Calculated properties

FeF₄ (space group No. 14) / r²SCAN+U+rVV10 / elastic shear modulus 20.0 GPa / Young's modulus 49.1 GPa / Poisson's ratio 0.23 / crystal density 3.70 g/cm³ / B 26.2 GPa / A^U 3.7
Ni₂CoCl₆ (space group No. 12) / hybrid DFT (HSE06) / theoretical lowest direct bandgap 4.23 eV
Ba₂Pt₇Al₁₂ (space group No. 174) / DFT (r2SCAN) / mean atoms-in-molecules (AIM) basin volume for Ba 23.3 Å^3 / mean atoms-in-molecules (AIM) basin volume for Pt 33.7 Å^3 / mean atoms-in-molecules (AIM) basin volume for Al 7.6 Å^3
Zr₃Ga₇ (space group No. 12) / DFT (r2SCAN) / optical absorption per unit volume of a small spherical particle in water between 400 and 700 nm 11 μm²/μm³ / optical absorption per unit volume of a small spherical particle in water between 700 and 1350 nm 4.6 μm²/μm³
La₆FeSn₂S₁₄ (space group No. 143) / DFT (r2SCAN) / effective mass of electrons 10.00 m₀
Tl₄PbCl₆ (space group No. 167) / r²SCAN+rVV10 / convex hull distance ΔE_hull 36 meV atom⁻¹ / cohesive energy per atom 3.11 eV atom⁻¹ / crystal density 6.12 g/cm³ / formation energy with SOC -1.158 eV atom⁻¹
YSc₂In₃Te₆ (space group No. 12) / r²SCAN+rVV10 / Pugh's ductility index (B/G) 1.51 / P-wave velocity V_P 3.40 km s⁻¹ / shear-wave speed c_s 2.02 km s⁻¹ / average speed of sound 2.24 km s⁻¹ / θ_D 212 K / κ_L,min 0.42 W/mK
La₂Rh₂Si (space group No. 15) / DFT (r2SCAN) / reflectance at 450 nm 50 % / reflectance at 550 nm 50 % / reflectance at 633 nm 53 % / reflectance at 650 nm 54 %